Relaxed structures from a DFT study of SiMe3(OMe) adsorbed on bare monoclinic ZrO2(-111)

They can include metastable forms and reference structures, such as a clean host or a free molecule. Learned potentials proposed many of the starting structures, and made any amorphous part.

A slab (C4H12O73SiZr36), relaxed in r2SCAN+rVV10 with the first 36 atoms held:
126
Lattice="11.9703 0 0 -4.9808 11.1149 0 0 0 30" pbc="T T F"
O 8.003 3.232 5
O 2.352 6.937 5
O -3.298 10.642 5
O 10.682 0.442 5.446
O 5.032 4.147 5.446
O -0.619 7.852 5.446
O 4.436 0.532 5.537
O -1.214 4.237 5.537
O 5.106 7.942 5.537
O 8.232 0.659 5.926
Zr 9.528 2.347 5.899
O 2.582 4.364 5.926
Zr 3.877 6.052 5.899
O -3.069 8.069 5.926
Zr -1.773 9.757 5.899
O 1.8 2.027 6.142
O 8.12 5.732 6.142
O 2.47 9.437 6.142
Zr 3.832 2.599 6.155
Zr -1.819 6.304 6.155
Zr 4.501 10.009 6.155
Zr 6.307 0.128 6.431
Zr 0.589 0.353 6.428
Zr 0.657 3.833 6.431
Zr 6.909 4.058 6.428
Zr 6.976 7.538 6.431
Zr 1.258 7.763 6.428
O 5.876 2.143 6.948
O 0.226 5.848 6.948
O 6.546 9.553 6.948
O -0.562 2.257 7.149
O 5.758 5.962 7.149
O 0.108 9.667 7.149
O 8.593 3.098 7.498
O 2.943 6.803 7.498
O -2.708 10.508 7.498
O 3.778 2.953 8.139
O -1.873 6.672 8.136
O 4.443 10.374 8.144
O 6.699 0.214 8.514
O 1.045 3.918 8.507
O 7.36 7.63 8.512
O 0.242 0.305 8.739
O 6.561 4.005 8.74
O 0.913 7.716 8.739
Zr 5.548 2.062 9.049
Zr -0.11 5.773 9.047
Zr 6.198 9.488 9.069
O 4.248 0.474 9.197
O -1.403 4.182 9.181
O 4.917 7.879 9.2
Zr -0.279 2.292 9.285
Zr 6.043 5.998 9.284
Zr 0.395 9.707 9.285
Zr 8.618 3.616 9.512
Zr 2.967 7.309 9.515
Zr -2.684 11.016 9.517
O 9.744 1.731 9.617
O 4.088 5.421 9.597
O -1.555 9.135 9.611
Zr 8.473 0.12 9.787
Zr 2.801 3.829 9.751
Zr -2.856 7.542 9.753
O 1.778 1.89 10.071
O 8.098 5.608 10.058
O 2.449 9.303 10.084
O 7.302 1.974 10.302
O 1.64 5.674 10.293
O -3.999 9.393 10.299
O 4.567 2.934 10.674
O -1.094 6.637 10.668
O 5.222 10.341 10.689
O -0.24 2.85 11.296
O 6.064 6.496 11.306
O 0.429 10.243 11.302
O 8.894 3.677 11.64
O 3.249 7.323 11.637
O -2.397 11.059 11.668
O 8.135 0.061 11.909
O 2.468 3.756 11.857
O -3.195 7.47 11.859
Zr 1.43 1.848 12.354
Zr 7.683 2.093 12.369
Zr 7.753 5.56 12.374
Zr 2.03 5.765 12.372
Zr 2.108 9.239 12.352
Zr -3.618 9.484 12.38
O 0.196 0.184 12.58
Zr -1.138 7.014 12.644
O 0.89 7.582 12.633
Zr 4.507 3.3 12.654
O 6.536 3.887 12.669
Zr 5.178 10.708 12.752
O 5.763 1.549 12.918
Zr -1.197 3.566 12.893
O 0.119 5.254 12.927
Zr 5.123 7.253 12.895
O 6.422 8.946 12.869
Zr -0.502 10.964 12.903
O -1.707 9.059 13.238
O 9.537 1.756 13.271
O 3.898 5.367 13.282
O 3.953 9.093 13.337
O 3.3 1.752 13.369
O -2.343 5.465 13.364
O 0.325 2.647 13.801
O 6.661 6.389 13.811
O 1.026 10.076 13.806
H -3.527 10.85 14.7
H -4.081 9.143 14.989
H 3.251 10.803 14.958
O 5.322 10.798 15.127
C -3.878 10.122 15.437
C 8.999 0.033 15.651
H 8.934 1.114 15.776
H 0.085 2.029 16.099
H -3.069 9.981 16.157
Si 6.564 10.764 16.282
H 3.853 10.642 16.604
C -0.173 1.366 16.929
H 5.785 8.595 17.181
H 10.906 1.754 17.427
C 6.084 9.553 17.614
H 0.643 1.388 17.656
H 6.949 9.365 18.256
H 5.277 9.904 18.258

A slab (C4H12O73SiZr36), relaxed in r2SCAN+rVV10 with the first 36 atoms held:
126
Lattice="11.9703 0 0 -4.9808 11.1149 0 0 0 30" pbc="T T F"
O 8.003 3.232 5
O 2.352 6.937 5
O -3.298 10.642 5
O 10.682 0.442 5.446
O 5.032 4.147 5.446
O -0.619 7.852 5.446
O 4.436 0.532 5.537
O -1.214 4.237 5.537
O 5.106 7.942 5.537
O 8.232 0.659 5.926
Zr 9.528 2.347 5.899
O 2.582 4.364 5.926
Zr 3.877 6.052 5.899
O -3.069 8.069 5.926
Zr -1.773 9.757 5.899
O 1.8 2.027 6.142
O 8.12 5.732 6.142
O 2.47 9.437 6.142
Zr 3.832 2.599 6.155
Zr -1.819 6.304 6.155
Zr 4.501 10.009 6.155
Zr 6.307 0.128 6.431
Zr 0.589 0.353 6.428
Zr 0.657 3.833 6.431
Zr 6.909 4.058 6.428
Zr 6.976 7.538 6.431
Zr 1.258 7.763 6.428
O 5.876 2.143 6.948
O 0.226 5.848 6.948
O 6.546 9.553 6.948
O -0.562 2.257 7.149
O 5.758 5.962 7.149
O 0.108 9.667 7.149
O 8.593 3.098 7.498
O 2.943 6.803 7.498
O -2.708 10.508 7.498
O 3.774 2.967 8.144
O -1.871 6.661 8.138
O 4.448 10.377 8.136
O 6.691 0.22 8.511
O 1.05 3.919 8.514
O 7.365 7.624 8.507
O 0.243 0.307 8.74
O 6.562 4.01 8.74
O 0.91 7.711 8.74
Zr -0.102 5.768 9.048
Zr 6.21 9.478 9.047
Zr 5.527 2.078 9.069
O 4.244 0.469 9.188
O -1.402 4.179 9.191
O 4.916 7.887 9.178
Zr -0.275 2.298 9.286
Zr 6.041 5.997 9.286
Zr 0.392 9.705 9.282
Zr 8.618 3.609 9.516
Zr 2.968 7.321 9.512
Zr -2.684 11.016 9.515
O 9.745 1.726 9.613
O 4.096 5.434 9.622
O -1.56 9.128 9.605
Zr 8.446 0.132 9.751
Zr 2.824 3.823 9.789
Zr -2.849 7.536 9.75
O 1.777 1.894 10.085
O 8.099 5.598 10.069
O 2.445 9.313 10.058
O 7.3 1.982 10.297
O 1.653 5.679 10.3
O -4.01 9.381 10.292
O 4.552 2.917 10.696
O -1.086 6.636 10.671
O 5.226 10.341 10.669
O -0.245 2.837 11.304
O 6.084 6.562 11.295
O 0.424 10.238 11.3
O 3.248 7.385 11.64
O -2.402 11.031 11.636
O 8.91 3.652 11.664
O 8.109 0.062 11.855
O 2.485 3.768 11.911
O -3.181 7.466 11.856
Zr 1.438 1.833 12.353
Zr 7.677 2.077 12.369
Zr 7.754 5.554 12.351
Zr 2.033 5.801 12.366
Zr 2.108 9.268 12.367
Zr -3.621 9.473 12.371
O 0.218 0.177 12.63
O 6.517 3.891 12.557
Zr -1.142 7.01 12.65
O 0.884 7.597 12.643
Zr 5.179 10.721 12.646
Zr 4.512 3.311 12.762
O 5.775 1.55 12.948
Zr -1.175 3.562 12.907
O 0.116 5.259 12.924
Zr 5.129 7.269 12.897
O 6.439 8.964 12.931
Zr -0.526 10.961 12.896
O 3.289 1.682 13.329
O 9.572 1.657 13.256
O 3.887 5.461 13.267
O -1.748 9.081 13.278
O -2.345 5.464 13.363
O 3.977 9.173 13.364
O 0.353 2.667 13.806
O 6.649 6.348 13.799
O 1.006 10.076 13.806
H 2.588 3.528 14.852
H 7.91 2.441 14.969
O 4.654 3.412 15.102
H 7.543 4.204 15.067
C 7.509 3.247 15.592
C 3.334 3.668 15.634
H 5.82 0.486 15.745
H 3.291 4.688 16.016
Si 5.804 2.91 16.248
H 3.1 2.954 16.426
H 8.198 3.313 16.439
C 5.534 1.107 16.599
H 4.492 0.89 16.849
H 6.143 0.79 17.45
H 5.638 5.023 17.517
C 5.55 3.962 17.765
H 4.587 3.803 18.25
H 6.327 3.731 18.498

A slab (C4H12O73SiZr36), relaxed in r2SCAN+rVV10 with the first 36 atoms held:
126
Lattice="11.9703 0 0 -4.9808 11.1149 0 0 0 30" pbc="T T F"
O 8.003 3.232 5
O 2.352 6.937 5
O -3.298 10.642 5
O 10.682 0.442 5.446
O 5.032 4.147 5.446
O -0.619 7.852 5.446
O 4.436 0.532 5.537
O -1.214 4.237 5.537
O 5.106 7.942 5.537
O 8.232 0.659 5.926
Zr 9.528 2.347 5.899
O 2.582 4.364 5.926
Zr 3.877 6.052 5.899
O -3.069 8.069 5.926
Zr -1.773 9.757 5.899
O 1.8 2.027 6.142
O 8.12 5.732 6.142
O 2.47 9.437 6.142
Zr 3.832 2.599 6.155
Zr -1.819 6.304 6.155
Zr 4.501 10.009 6.155
Zr 6.307 0.128 6.431
Zr 0.589 0.353 6.428
Zr 0.657 3.833 6.431
Zr 6.909 4.058 6.428
Zr 6.976 7.538 6.431
Zr 1.258 7.763 6.428
O 5.876 2.143 6.948
O 0.226 5.848 6.948
O 6.546 9.553 6.948
O -0.562 2.257 7.149
O 5.758 5.962 7.149
O 0.108 9.667 7.149
O 8.593 3.098 7.498
O 2.943 6.803 7.498
O -2.708 10.508 7.498
O 3.777 2.966 8.136
O -1.877 6.667 8.144
O 4.447 10.361 8.139
O 6.695 0.212 8.507
O 1.04 3.925 8.512
O 7.369 7.624 8.514
O 0.241 0.3 8.74
O 6.563 4.01 8.739
O 0.911 7.714 8.738
Zr 5.54 2.068 9.047
Zr 6.217 9.472 9.049
Zr -0.122 5.783 9.069
O 4.248 0.476 9.183
O -1.403 4.174 9.203
O 4.918 7.883 9.198
Zr -0.277 2.292 9.284
Zr 6.046 6.001 9.285
Zr 0.39 9.701 9.286
Zr 8.617 3.603 9.515
Zr 2.966 7.31 9.517
Zr -2.683 11.026 9.512
O 9.737 1.715 9.595
O 4.095 5.429 9.611
O -1.558 9.14 9.615
Zr 8.452 0.123 9.752
Zr 2.795 3.836 9.753
Zr -2.828 7.529 9.787
O 1.778 1.903 10.059
O 8.099 5.597 10.084
O 2.447 9.299 10.072
O 7.29 1.968 10.293
O 1.652 5.688 10.299
O -3.999 9.383 10.302
O 4.557 2.933 10.667
O -1.096 6.64 10.688
O 5.237 10.345 10.674
O -0.259 2.783 11.307
O 6.079 6.536 11.302
O 0.427 10.252 11.299
O 8.898 3.616 11.637
O -2.407 11.086 11.641
O 3.252 7.352 11.669
O 8.118 0.049 11.857
O 2.455 3.764 11.859
O -3.165 7.469 11.909
Zr 1.432 1.853 12.375
Zr 7.68 2.058 12.372
Zr 7.758 5.533 12.353
Zr 2.033 5.777 12.38
Zr 2.099 9.256 12.356
Zr -3.618 9.502 12.37
Zr 4.512 3.307 12.644
O 6.541 3.876 12.636
O 0.869 7.59 12.595
O 0.216 0.18 12.674
Zr 5.176 10.708 12.655
Zr -1.143 7 12.753
O 5.768 1.547 12.924
Zr -1.199 3.545 12.894
O 0.097 5.237 12.856
Zr 5.148 7.258 12.902
O 6.432 8.957 12.916
Zr -0.528 10.973 12.894
O 3.945 5.352 13.237
O 9.548 1.66 13.283
O -2.369 5.386 13.338
O -1.764 9.164 13.272
O 3.307 1.759 13.365
O 3.97 9.16 13.37
O 0.341 2.686 13.812
O 6.676 6.37 13.806
O 0.996 10.059 13.803
H 2.125 7.054 14.708
H 1.518 5.362 14.978
H -3.067 7.114 14.953
O -0.998 7.079 15.129
C 1.751 6.329 15.437
C -2.298 7.44 15.653
H -2.349 8.52 15.792
H 0.82 9.386 16.083
H 2.556 6.157 16.155
Si 0.245 7.019 16.283
H -2.474 6.923 16.598
C 0.551 8.732 16.917
H -0.602 4.885 17.211
H -0.325 9.148 17.419
C -0.269 5.837 17.63
H 1.373 8.733 17.638
H 0.594 5.629 18.268
H -1.059 6.224 18.274

A slab (C4H12O73SiZr36), relaxed in r2SCAN+rVV10 with the first 36 atoms held:
126
Lattice="11.9703 0 0 -4.9808 11.1149 0 0 0 30" pbc="T T F"
O 8.003 3.232 5
O 2.352 6.937 5
O -3.298 10.642 5
O 10.682 0.442 5.446
O 5.032 4.147 5.446
O -0.619 7.852 5.446
O 4.436 0.532 5.537
O -1.214 4.237 5.537
O 5.106 7.942 5.537
O 8.232 0.659 5.926
Zr 9.528 2.347 5.899
O 2.582 4.364 5.926
Zr 3.877 6.052 5.899
O -3.069 8.069 5.926
Zr -1.773 9.757 5.899
O 1.8 2.027 6.142
O 8.12 5.732 6.142
O 2.47 9.437 6.142
Zr 3.832 2.599 6.155
Zr -1.819 6.304 6.155
Zr 4.501 10.009 6.155
Zr 6.307 0.128 6.431
Zr 0.589 0.353 6.428
Zr 0.657 3.833 6.431
Zr 6.909 4.058 6.428
Zr 6.976 7.538 6.431
Zr 1.258 7.763 6.428
O 5.876 2.143 6.948
O 0.226 5.848 6.948
O 6.546 9.553 6.948
O -0.562 2.257 7.149
O 5.758 5.962 7.149
O 0.108 9.667 7.149
O 8.593 3.098 7.498
O 2.943 6.803 7.498
O -2.708 10.508 7.498
O 3.775 2.952 8.139
O -1.877 6.671 8.143
O 4.444 10.366 8.129
O 6.687 0.216 8.506
O 1.043 3.92 8.511
O 7.368 7.619 8.513
O 0.241 0.301 8.739
O 6.566 4.011 8.738
O 0.91 7.712 8.736
Zr 5.537 2.064 9.049
Zr -0.117 5.778 9.048
Zr 6.227 9.474 9.053
O 4.247 0.471 9.217
O -1.403 4.179 9.191
O 4.927 7.878 9.212
Zr -0.278 2.29 9.285
Zr 6.045 5.994 9.287
Zr 0.392 9.7 9.287
Zr 8.619 3.613 9.515
Zr 2.969 7.312 9.512
Zr -2.692 10.998 9.532
O 9.742 1.727 9.608
O 4.085 5.424 9.59
O -1.554 9.13 9.609
Zr 8.447 0.128 9.738
Zr 2.798 3.835 9.752
Zr -2.857 7.55 9.784
O 1.782 1.882 10.073
O 8.106 5.604 10.087
O 2.452 9.3 10.062
O 7.294 1.979 10.293
O 1.644 5.686 10.298
O -3.998 9.386 10.307
O 5.207 10.35 10.631
O 4.573 2.952 10.67
O -1.087 6.644 10.68
O -0.236 2.843 11.297
O 6.049 6.447 11.315
O 0.435 10.222 11.306
O 8.905 3.633 11.651
O 3.259 7.344 11.655
O -2.391 11.046 11.692
O 8.121 0.051 11.848
O 2.466 3.758 11.851
O -3.184 7.479 11.899
Zr 1.444 1.839 12.346
Zr 7.691 2.065 12.372
Zr 7.756 5.543 12.378
Zr 2.036 5.766 12.376
Zr 2.119 9.244 12.364
O 0.192 0.182 12.53
Zr -3.606 9.489 12.485
Zr 4.516 3.308 12.649
Zr 5.173 10.703 12.603
O 6.555 3.874 12.698
Zr -1.127 6.998 12.661
O 0.903 7.571 12.665
O 6.39 8.933 12.747
O 5.768 1.542 12.895
Zr -1.183 3.541 12.901
O 0.125 5.233 12.929
Zr 5.133 7.258 12.891
Zr -0.495 10.966 12.903
O -1.646 9.064 13.232
O 9.556 1.663 13.274
O -2.339 5.426 13.349
O 3.9 5.362 13.282
O 3.313 1.77 13.354
O 3.982 9.158 13.373
O 0.33 2.613 13.804
O 6.676 6.41 13.813
O 1.051 10.076 13.799
H -0.066 0.321 14.921
O -3.784 9.779 14.861
H 6.124 9.814 15.031
H -2.562 7.056 15.148
H -0.897 7.715 15.319
C 6.979 10.426 15.332
H 3.328 0.517 15.479
H -0.345 10.404 15.542
C -1.897 7.668 15.763
Si -2.574 9.388 16.021
C -1.286 10.735 15.994
H 6.974 10.487 16.416
H -1.802 7.15 16.721
H -1.045 11.052 17.012
C -3.374 9.369 17.712
H 7.749 8.682 17.771
H -3.691 10.347 18.076
H -2.614 9.002 18.409

A slab (C4H12O73SiZr36), relaxed in r2SCAN+rVV10 with the first 36 atoms held:
126
Lattice="11.9703 0 0 -4.9808 11.1149 0 0 0 30" pbc="T T F"
O 8.003 3.232 5
O 2.352 6.937 5
O -3.298 10.642 5
O 10.682 0.442 5.446
O 5.032 4.147 5.446
O -0.619 7.852 5.446
O 4.436 0.532 5.537
O -1.214 4.237 5.537
O 5.106 7.942 5.537
O 8.232 0.659 5.926
Zr 9.528 2.347 5.899
O 2.582 4.364 5.926
Zr 3.877 6.052 5.899
O -3.069 8.069 5.926
Zr -1.773 9.757 5.899
O 1.8 2.027 6.142
O 8.12 5.732 6.142
O 2.47 9.437 6.142
Zr 3.832 2.599 6.155
Zr -1.819 6.304 6.155
Zr 4.501 10.009 6.155
Zr 6.307 0.128 6.431
Zr 0.589 0.353 6.428
Zr 0.657 3.833 6.431
Zr 6.909 4.058 6.428
Zr 6.976 7.538 6.431
Zr 1.258 7.763 6.428
O 5.876 2.143 6.948
O 0.226 5.848 6.948
O 6.546 9.553 6.948
O -0.562 2.257 7.149
O 5.758 5.962 7.149
O 0.108 9.667 7.149
O 8.593 3.098 7.498
O 2.943 6.803 7.498
O -2.708 10.508 7.498
O 3.776 2.957 8.137
O -1.877 6.674 8.137
O 4.449 10.374 8.135
O 6.692 0.216 8.508
O 1.045 3.917 8.508
O 7.367 7.632 8.514
O 0.242 0.301 8.742
O 6.561 4.01 8.735
O 0.91 7.714 8.736
Zr 5.539 2.065 9.047
Zr -0.115 5.775 9.042
Zr 6.221 9.479 9.059
O 4.243 0.473 9.202
O -1.403 4.177 9.179
O 4.922 7.879 9.189
Zr -0.277 2.291 9.29
Zr 6.043 5.998 9.285
Zr 0.392 9.703 9.282
Zr 8.618 3.619 9.511
Zr 2.97 7.314 9.513
Zr -2.691 11.005 9.532
O 9.748 1.724 9.626
O 4.091 5.423 9.606
O -1.555 9.135 9.617
Zr 8.453 0.123 9.753
Zr 2.797 3.832 9.752
Zr -2.863 7.551 9.774
O 1.782 1.884 10.077
O 8.097 5.606 10.067
O 2.451 9.301 10.066
O 7.3 1.983 10.289
O 1.644 5.684 10.29
O -4 9.396 10.328
O 4.566 2.939 10.669
O -1.101 6.631 10.66
O 5.206 10.319 10.66
O -0.225 2.867 11.297
O 6.069 6.514 11.306
O 0.454 10.264 11.29
O 8.908 3.666 11.644
O 3.267 7.343 11.643
O -2.384 11.059 11.7
O 8.124 0.063 11.864
O 2.469 3.764 11.852
O -3.208 7.473 11.876
Zr 1.438 1.845 12.364
Zr 7.69 2.087 12.358
Zr 7.761 5.564 12.378
Zr 2.041 5.773 12.366
Zr 2.114 9.25 12.36
O 0.184 0.196 12.505
Zr -3.595 9.497 12.471
Zr 4.513 3.323 12.645
Zr -1.127 7.002 12.63
O 0.906 7.579 12.619
Zr 5.177 10.717 12.643
O 6.545 3.888 12.651
O 5.773 1.556 12.909
Zr -1.185 3.568 12.892
O 0.137 5.242 12.931
Zr 5.136 7.264 12.896
O 6.434 8.962 12.906
Zr -0.482 10.991 12.882
O -1.637 9.005 13.154
O 9.548 1.709 13.25
O 3.908 5.375 13.277
O 3.973 9.141 13.346
O 3.315 1.79 13.363
O -2.334 5.453 13.363
O 0.312 2.621 13.813
O 6.659 6.382 13.812
O 1.015 10.07 13.8
H 10.821 0.663 14.802
H 5.505 9.978 15.008
O -3.316 10.359 15.008
H -1.36 9.685 15.132
H 3.391 0.356 15.353
C 5.838 10.911 15.472
C -1.983 10.467 15.56
H 1.078 2.003 16.188
Si -4.451 10.738 16.223
H 10.087 0.024 16.252
H -1.987 10.337 16.644
H 7.292 8.386 16.914
C 0.999 1.254 16.982
C 7.515 9.322 17.433
H 1.932 1.235 17.545
H 0.209 1.579 17.665
H -3.512 9.194 17.965
H 6.737 9.479 18.185

A slab (C4H12O73SiZr36), relaxed in r2SCAN+rVV10 with the first 36 atoms held:
126
Lattice="11.9703 0 0 -4.9808 11.1149 0 0 0 30" pbc="T T F"
O 8.003 3.232 5
O 2.352 6.937 5
O -3.298 10.642 5
O 10.682 0.442 5.446
O 5.032 4.147 5.446
O -0.619 7.852 5.446
O 4.436 0.532 5.537
O -1.214 4.237 5.537
O 5.106 7.942 5.537
O 8.232 0.659 5.926
Zr 9.528 2.347 5.899
O 2.582 4.364 5.926
Zr 3.877 6.052 5.899
O -3.069 8.069 5.926
Zr -1.773 9.757 5.899
O 1.8 2.027 6.142
O 8.12 5.732 6.142
O 2.47 9.437 6.142
Zr 3.832 2.599 6.155
Zr -1.819 6.304 6.155
Zr 4.501 10.009 6.155
Zr 6.307 0.128 6.431
Zr 0.589 0.353 6.428
Zr 0.657 3.833 6.431
Zr 6.909 4.058 6.428
Zr 6.976 7.538 6.431
Zr 1.258 7.763 6.428
O 5.876 2.143 6.948
O 0.226 5.848 6.948
O 6.546 9.553 6.948
O -0.562 2.257 7.149
O 5.758 5.962 7.149
O 0.108 9.667 7.149
O 8.593 3.098 7.498
O 2.943 6.803 7.498
O -2.708 10.508 7.498
O 3.777 2.955 8.136
O -1.881 6.636 8.137
O 4.443 10.364 8.136
O 6.695 0.216 8.513
O 1.039 3.92 8.521
O 7.362 7.623 8.509
O 0.242 0.313 8.746
O 6.562 4.006 8.735
O 0.907 7.709 8.731
Zr 5.543 2.07 9.046
Zr -0.105 5.775 9.049
Zr 6.209 9.484 9.047
O 4.257 0.47 9.202
O 4.92 7.882 9.199
O -1.389 4.17 9.262
Zr 6.045 5.996 9.284
Zr 0.394 9.698 9.287
Zr -0.284 2.303 9.36
Zr 8.621 3.601 9.524
Zr 2.968 7.313 9.519
Zr -2.681 11.007 9.492
O 9.73 1.723 9.607
O 4.092 5.427 9.599
O -1.565 9.132 9.583
Zr 2.804 3.845 9.747
Zr -2.853 7.539 9.746
Zr 8.448 0.121 9.756
O 1.805 1.886 10.062
O 8.098 5.587 10.071
O 2.442 9.29 10.06
O 7.303 1.99 10.301
O 1.645 5.686 10.298
O -4.004 9.4 10.282
O 4.566 2.944 10.657
O -1.074 6.67 10.656
O 5.231 10.351 10.662
O 6.058 6.514 11.302
O 0.4 10.185 11.314
O -0.234 2.69 11.408
O -2.402 11.062 11.642
O 8.929 3.655 11.718
O 3.246 7.335 11.66
O 8.068 0.014 11.832
O 2.455 3.745 11.842
O -3.202 7.484 11.818
Zr 1.485 1.768 12.262
Zr 7.689 2.041 12.373
Zr 7.736 5.555 12.355
Zr 2.018 5.746 12.384
Zr 2.107 9.232 12.373
Zr -3.627 9.467 12.367
Zr 4.52 3.309 12.635
O 6.541 3.866 12.616
Zr -1.139 7.039 12.632
Zr 5.172 10.705 12.649
O 0.243 0.152 12.673
O 0.895 7.554 12.672
O 5.773 1.53 12.912
O 0.111 5.194 12.935
Zr 5.124 7.257 12.908
O 6.436 8.927 12.889
Zr -0.501 10.957 12.917
Zr -1.302 3.622 13.077
O 9.563 1.558 13.152
O 3.328 1.756 13.303
O 3.891 5.349 13.273
O -2.365 5.563 13.286
O -1.748 9.072 13.255
O 3.975 9.149 13.359
O 6.638 6.353 13.803
O 1.009 10.06 13.809
O 0.478 2.53 13.98
O 10.065 3.529 14.959
H -2.903 11.054 15.084
H 8.199 2.683 15.255
H 6.238 10.835 15.269
H 8.271 4.464 15.383
H 10.067 1.07 15.502
Si 0.486 1.858 15.511
C 8.826 3.537 15.585
H 2.94 1.336 15.749
C 11.033 0.667 15.796
C 2.004 0.779 15.785
H 1.47 3.826 16.605
H 8.938 3.433 16.671
H 1.909 0.336 16.781
C 0.582 3.212 16.786
H -0.293 3.859 16.753
H 10.988 0.404 16.857
H 0.676 2.793 17.791

A slab (C4H12O73SiZr36), relaxed in r2SCAN+rVV10 with the first 36 atoms held:
126
Lattice="11.9703 0 0 -4.9808 11.1149 0 0 0 30" pbc="T T F"
O 8.003 3.232 5
O 2.352 6.937 5
O -3.298 10.642 5
O 10.682 0.442 5.446
O 5.032 4.147 5.446
O -0.619 7.852 5.446
O 4.436 0.532 5.537
O -1.214 4.237 5.537
O 5.106 7.942 5.537
O 8.232 0.659 5.926
Zr 9.528 2.347 5.899
O 2.582 4.364 5.926
Zr 3.877 6.052 5.899
O -3.069 8.069 5.926
Zr -1.773 9.757 5.899
O 1.8 2.027 6.142
O 8.12 5.732 6.142
O 2.47 9.437 6.142
Zr 3.832 2.599 6.155
Zr -1.819 6.304 6.155
Zr 4.501 10.009 6.155
Zr 6.307 0.128 6.431
Zr 0.589 0.353 6.428
Zr 0.657 3.833 6.431
Zr 6.909 4.058 6.428
Zr 6.976 7.538 6.431
Zr 1.258 7.763 6.428
O 5.876 2.143 6.948
O 0.226 5.848 6.948
O 6.546 9.553 6.948
O -0.562 2.257 7.149
O 5.758 5.962 7.149
O 0.108 9.667 7.149
O 8.593 3.098 7.498
O 2.943 6.803 7.498
O -2.708 10.508 7.498
O 3.774 2.969 8.143
O -1.869 6.688 8.121
O 4.45 10.382 8.139
O 6.699 0.224 8.511
O 1.052 3.918 8.512
O 7.362 7.629 8.509
O 0.254 0.321 8.735
O 6.563 4.015 8.736
O 0.902 7.717 8.735
Zr 5.537 2.076 9.046
Zr 6.211 9.486 9.042
O -1.405 4.168 9.134
Zr -0.095 5.771 9.052
O 4.248 0.474 9.169
O 4.925 7.888 9.197
Zr -0.278 2.303 9.287
Zr 6.024 6.015 9.303
Zr 0.409 9.706 9.316
Zr 8.628 3.599 9.486
Zr 2.946 7.321 9.51
Zr -2.673 11.04 9.519
O 9.748 1.728 9.631
O 4.099 5.434 9.604
Zr -2.845 7.554 9.72
O -1.536 9.132 9.667
Zr 8.437 0.119 9.771
Zr 2.795 3.86 9.782
O 1.784 1.91 10.097
O 8.081 5.598 10.065
O 2.468 9.309 10.06
O 7.303 1.988 10.3
O 1.658 5.693 10.287
O -3.996 9.412 10.283
O -1.206 6.511 10.626
O 4.57 2.942 10.675
O 5.252 10.364 10.661
O -0.216 2.91 11.299
O 0.495 10.384 11.291
O 6.091 6.539 11.366
O 8.933 3.682 11.623
O 3.357 7.354 11.611
O -2.366 11.079 11.656
O -3.184 7.479 11.834
O 8.132 0.065 11.878
O 2.483 3.822 11.898
O 0.753 7.687 12.039
Zr 7.858 5.503 12.236
Zr 1.476 1.888 12.37
Zr 7.711 2.076 12.37
Zr 2.108 9.204 12.439
Zr -3.607 9.491 12.357
Zr 2.054 5.865 12.451
O 0.255 0.206 12.636
Zr 4.553 3.34 12.646
O 6.603 3.913 12.641
Zr -1.122 7.081 12.566
Zr 5.223 10.76 12.625
Zr -1.146 3.61 12.907
Zr 5.027 7.303 12.898
O 6.476 8.944 12.939
Zr -0.487 11.007 12.88
O 5.822 1.571 12.986
O 0.149 5.389 13.011
O 4.099 5.332 13.209
O -1.734 9.084 13.242
O 9.597 1.729 13.251
O 3.339 1.78 13.349
O -2.346 5.465 13.334
O 4.068 9.23 13.305
O 0.366 2.72 13.801
O 0.958 9.998 13.822
O 6.775 6.381 13.888
O 2.425 7.329 13.972
H 0.728 7.591 15.139
C 1.802 7.374 15.236
Si 6.881 6.324 15.534
H 7.873 4.064 15.683
H -2.681 6.81 15.737
H 6.109 3.977 15.755
H 1.917 6.421 15.766
H 4.422 6.551 15.812
H 2.238 8.174 15.841
H 5.188 8.152 15.771
H -3.617 8.308 15.765
C 6.98 4.546 16.091
C 5.298 7.123 16.135
C 8.375 7.272 16.114
H 7.031 4.464 17.179
H 5.257 7.178 17.226
H 8.435 7.293 17.206
